Computed values

| Compound | Space group | System | Functional | Remark | Result |
|---|---|---|---|---|---|
| wurtzite ZnO | P63mc | substitutional Ag on the Zn site neighboring substitutional F on the O site, spin-1/2 center with charge +1, near-Cs symmetry | DD-PBE0 on HSE06 geometries | - | integrated spin density summed over all Ag sites 0.42 electrons; integrated spin density summed over all F sites 0.00 electrons; integrated spin density summed over all O sites 0.56 electrons; integrated spin density summed over all Zn sites 0.02 electrons |
| amorphous indium zinc oxide with an atomic In:Zn ratio of 5:1 | - | O atom (bonded to 3 In at 2.02 to 2.16 Å), sample 7, generated by quenching, no defect introduced | r²SCAN | such values missed their lab check; a learned potential made the glass | nuclear quadrupole coupling constant C_Q of ¹⁷O 5.11 MHz; EFG asymmetry parameter η 0.28 |
| CH3CH2OH* → CH3CH2O* + H* on Ir(111) at a MeCp precoverage of 1.9 nm⁻² | - | in-plane cell area 1.61 nm² | RPBE//rev-vdW-DF2 | - | activation energy of the reverse reaction from the separately adsorbed products 0.53 eV |
| tellurantimony (Sb2Te3) | - | substitutional Bi on the Te site, 6c site, 3-fold coordinated by antimony, average site–Sb distance 3.00 Å | r2SCAN+rVV10 with HSE06 band edges + a hydrogenic model with r2SCAN's band mass | an unsure finite-size correction; spin-orbit coupling matters here, and is left out; this method missed its lab check | (0/-) acceptor level above the valence band 0.00 eV; (0/-) acceptor level below the conduction band 0.43 eV |
| reaction of HF with H3O⁺ in water that breaks the Si-O bond of Si(C2H5)(CH3)2-OSiH3 (cluster model of a silylated oxide or low-k film) | - | 1 M pre-complexed etchant, +3 explicit H2O, direct reaction, no adduct formed | ωB97M-V/SMD//B3LYP-D4 | this method missed its lab check | ΔGRC relative to isolated reactants (T = 25 °C) 28.0 kJ/mol; free energy of activation for Si–F bond formation with Si–O bond cleavage and 3 hydrogen transfers at 25 °C, measured from the isolated reactants 79.4 kJ/mol; ΔG(separated reactants → product complex) at 25 °C 8.4 kJ/mol |
| thermal ALD cycle Ru(dmbd)(CO)3 / purge / HCOOH / purge for Ru on Ru(10-11) | - | doses: 10 Pa for 2 s then 100 Pa for 10 s, with 5 s purges, dmbd: 2,3-dimethylbutadiene | a mean-field microkinetic model on optB88-vdW//rev-vdW-DF2 (worse than guessing on published processes) | this model missed its lab check; the precursor already loosens a ligand as it lands; the model has no sink for the precursor's carbon, so any that stays limits growth | lowest deposition temperature within the ALD window, scanned from 50 to 400 °C 325 °C |
| the transition state of the gas-phase ligand exchange Ta(CH3)3I2 + Al(CH3)3 → Ta(CH3)4I + Al(CH3)2I | - | singlet path | ωB97X-D3(BJ) | - | r_Al–I (forming bond) 2.83 Å; Al–I Mayer bond order (forming bond) 0.34 |
| amorphous phase of In-Ga-Zn-O with 1:2:1 cation stoichiometry | - | O atom (bonded to 1 In, 1 Ga and 1 Zn at 1.84 to 2.04 Å), sample 8, generated by quenching, no defect introduced | HSE06 on r2SCAN geometries | such values missed their lab check; a learned potential made the glass | nuclear quadrupole coupling constant C_Q of ¹⁷O 5.82 MHz |